Calculated properties

Crystal & Symmetry & Case & Theory & Remark & CBM depth below vacuum [eV] \\
\hline
(100) monoclinic Eu2CN2Cl2 surface & C2/m, No. 12 & 14.2-Å-thick slab & HSE06 & - & 1.06 \\
(100) orthorhombic In3Al2PAs4 surface & Imm2, No. 44 & 4.1-Å-thick slab & OFR2 & - & 3.51 \\
(100) tetragonal InAl2P2Sb surface & I-4m2, No. 119 & 8.2-Å-thick slab & mBEEF & - & 4.10 \\
(110) orthorhombic In2AlAs3 surface & Cmc2_1, No. 36 & 12.4-Å-thick slab & HSE06 & - & 3.80 \\
(010) orthorhombic HfSn2GeO8 surface & Cmmm, No. 65 & 10.0-Å-thick slab & HSE06 & - & 5.22 \\
(110) CsCl-type cesium hydride surface & - & 7.9-Å-thick slab & r2SCAN & doubtful: the cell, or its vacuum, may be too small for this result & 0.40 \\
MgCdZn3Te5 & Imm2 & (100) surface, 8.8 Å film & TM & - & 3.42 \\
(11-20) trigonal RbPtO6I surface & P312, No. 149 & 5.2-Å-thick slab & r²SCAN+D3(BJ) & - & 4.73 \\
(001) monoclinic Cu2ZrS3 surface & C2/m, No. 12 & 19.2-Å-thick slab & r2SCAN & - & 4.22 \\
Sn3S4Se2 & R3 & sheet, 1 layer & rVV10 & doubtful & 5.36 \\
(100) tetragonal MgAg2TiS4 surface & I-4, No. 82 & 8.5-Å-thick slab & r2SCAN & - & 4.78 \\
(100) monoclinic InGa3Al2P6 surface & C2, No. 5 & 5.9-Å-thick slab & PBEsol & - & 5.06 \\